Bi3 Sb1 Sc4 (P2/c, #13), (010)-oriented surface, 8.3 Å thick film | LDA | work function φ: 4.29 eV
ScIrGa2 (P21/m), (001) surface, 14.4 Å film | r2SCAN | work function φ: 3.44 eV
Ag1 Ca3 In2 (P4/mmm, #123), (110)-oriented surface, 13.1 Å thick film | HSE06 | work function φ: 3.23 eV
At4 Mg1 Sn1, neutral Sn vacancy defect in a sheet, 36 atoms/cell | PBEsol | work function φ: 5.39 eV
CaLaZnIn (F-43m), (110) surface, 10.7 Å film | vdW-DF3-opt1 | work function φ: 3.50 eV
Ag5 Pt6 (C2/m, #12), (100)-oriented surface, 7.4 Å thick film | PBEsol | work function φ: 5.40 eV
Ag1 F8 La2 (C2/m, #12), (010)-oriented surface, 16.9 Å thick film | r2SCAN+SOC | work function φ: 6.18 eV
Au5 Ba2 Ga1, (100) film, ~10 Å thick, indexed on the ordered crystal's axes, outermost Au replaced by Ag | r2SCAN | work function φ: 3.59 eV
Au1 In3 Zr4 (P4/mmm, #123), (110)-oriented surface, 11.0 Å thick film | r2SCAN | work function φ: 3.89 eV
Ca3Al2Ge4 (C2/m), (110) surface, 7.7 Å film | r2SCAN | work function φ: 3.39 eV
P1 Se3 Sn4 (I4/mmm, #139), (100)-oriented surface, 14.5 Å thick film | EV93 | work function φ: 3.73 eV
Mn2 Pt5 Zn1, (100) film, ~8 Å slab cut parallel to {110} of the cubic parent structure, with Cr occupying the outermost Mn sites | PBEsol | work function φ: 4.72 eV